{"compound": "Mg3Al2SnTe8", "space_group": "P-4", "system": "carriers: electrons", "method": "HSE06 with spin-orbit coupling where it matters, over all directions", "effective mass of electrons [m0]": 0.28}
{"compound": "orthorhombic thallium gallium oxide TlGa3O6", "space_group": "Pna21", "system": "carriers: electrons", "method": "HSE06 with spin-orbit coupling where it matters, over all directions", "effective mass of electrons [m0]": 0.25}
{"compound": "rhombohedral TlPbBiMg3In2O12", "space_group": "R3", "system": "carriers: electrons", "method": "HSE06 with spin-orbit coupling where it matters, over all directions", "effective mass of electrons [m0]": 0.29}